Compound & Space group & System & Theory & Result \\
\hline
ordered LuTe0.5S0.5 & R3m, No. 160 & - & hybrid DFT (HSE06) & calculated band gap 0.00 eV \\
TiCo4Ge3 & I4/mmm, No. 139 & +1.2% (001) biaxial strain & PET-OMat-S (machine-learned potential) & E_strained − E_unstrained 1.499 meV per atom; ⟨σ∥⟩ (tension positive) 1.765 GPa \\
Sn4SiCGe4 & P1, No. 1 & -1% (001) biaxial strain & DFT (r2SCAN) & lattice parameter a 5.727 Å; unit-cell parameter b 6.919 Å; unit cell dimension c 7.092 Å; theoretical density 5.670 g/cm^3; mean NN distance 2.296 Å; shortest Ge–X distance (X in the first shell) 2.404 Å \\
ScRh4Al3 & Pmmm, No. 47 & lattice parameters set to ScRh4Ga3 values & SCAN & near-Fermi-level density of states (DOS, window half-width ≈ 0.2 eV) 0.275 states/eV per atom \\
ThBi & Imma, No. 74 & - & WC & near-Fermi-level density of states (DOS, window half-width ≈ 0.4 eV) 1.006 states/eV per atom \\
Ca2Al2O5 (dicalcium aluminate) & Immm, No. 71 & - & DFT (r2SCAN) & mean atomic volume 17.6 Å3/atom \\
Ag2AuCu5 & Immm, No. 71 & - & DFT-PBEsol & mean atomic volume 13.4 Å3/atom \\
Hf2NbSe2Te4 & P3m1, No. 156 & +4.5% (0001) biaxial strain, out-of-plane dimension fixed & TASK & calculated band gap 0.00 eV \\